First-principles data

With rev-vdW-DF2, we obtain for NH-precovered Mo(110) (7.1 NH per nm²) with adsorbed NH2NH (A = 1.12 nm²) (remark: the layer rearranges into a lower form than its reference; the layer has a lower arrangement that the search missed; the search may have missed a lower arrangement of the layer) a Bader net charge Q_ads of -0.53 e, a work function shift upon adsorption of -0.53 eV and a wavenumber of the stiffest harmonic adsorbate mode of 3305 cm⁻¹.
Calculations on CH2C(CH)CH2 adsorbed on Ru(10-15) with rev-vdW-DF2 yield a Bader net charge Q_ads of -0.73 e, a ΔΦ (after minus before adsorption) at one adsorbate per 1.35 nm² of -0.27 eV and a wavenumber of the stiffest harmonic adsorbate mode of 3058 cm⁻¹.